tetragonal La3TiAl2O9 [P4/mmm, tetragonal]
functional: MACE-MPA-0 (machine-learned potential)
lowest Γ-point phonon frequency excluding acoustic modes (imaginary reported as negative): 62.19 cm^-1

hexagonal K2CdZnSb2 [P-6m2, hexagonal]
functional: PBEsol
lowest Γ-point phonon frequency excluding acoustic modes (imaginary reported as negative): 20.54 cm^-1

tetragonal PtNiCu6 [P4/mmm, tetragonal]
functional: EAM (force field)
lowest Γ-point phonon frequency excluding acoustic modes (imaginary reported as negative): 104.5 cm^-1

LiPd [P-6m2]
functional: r2SCAN
lowest Γ-point phonon frequency excluding acoustic modes (imaginary reported as negative): 198.0 cm^-1

BiNbSe4 [Cm]
functional: PET-OMat-S (machine-learned potential)
lowest Γ-point phonon frequency excluding acoustic modes (imaginary reported as negative): 41.19 cm^-1

B20 cobalt monosilicide, +1.6% (111) biaxial strain
functional: GFN1-xTB (tight binding)
lowest Γ-point phonon frequency excluding acoustic modes (imaginary reported as negative): 155.7 cm^-1

CaCdCl4, sheet, uniaxial strain εyy = +3%, y in-plane and ⊥ shortest lattice vector
functional: PET-OMat-S (machine-learned potential)
lowest Γ-point phonon frequency excluding acoustic modes (imaginary reported as negative): 54.45 cm^-1

monoclinic YSc4InN6 [C2, monoclinic]
functional: PBE
lowest Γ-point phonon frequency excluding acoustic modes (imaginary reported as negative): 129.7 cm^-1

hexagonal TiS2 (titanium disulfide) [P6_3/mmc, hexagonal], under uniaxial strain of -1.5% in the [0001] direction, other dimensions fixed
functional: LDA
lowest Γ-point phonon frequency excluding acoustic modes (imaginary reported as negative): 23.67 cm^-1

monoclinic CoRuGeSi [P2_1, monoclinic]
functional: PET-OMat-S (machine-learned potential)
lowest Γ-point phonon frequency excluding acoustic modes (imaginary reported as negative): 129.1 cm^-1

Ba2PNbO6 [P4/mmm]
functional: MACE-MPA-0 (machine-learned potential)
remark: doubtful: it relaxed to a cell whose proportions differ from the given one's by over 8%
lowest Γ-point phonon frequency excluding acoustic modes (imaginary reported as negative): -704.7 cm^-1

Ba2MnHgS4 [P4/mmm]
functional: PET-OMat-S (machine-learned potential)
lowest Γ-point phonon frequency excluding acoustic modes (imaginary reported as negative): -45.44 cm^-1

orthorhombic ZnTe2O5 [Pbcn, orthorhombic]
functional: MACE-MPA-0 (machine-learned potential)
lowest Γ-point phonon frequency excluding acoustic modes (imaginary reported as negative): 33.08 cm^-1

IrPd3Si4 [P4mm]
functional: SevenNet-l3i5 (machine-learned potential)
lowest Γ-point phonon frequency excluding acoustic modes (imaginary reported as negative): 61.35 cm^-1

monoclinic Sc2NbSbO8 [Cm, monoclinic]
functional: PBEsol
lowest Γ-point phonon frequency excluding acoustic modes (imaginary reported as negative): 73.63 cm^-1
average ε∞: 4.354
n_avg (long-wavelength limit, mean over directions): 2.087

rhombohedral H2PbMoO6 [R-3, rhombohedral]
functional: PET-OMAD-S (machine-learned potential)
lowest Γ-point phonon frequency excluding acoustic modes (imaginary reported as negative): -1377 cm^-1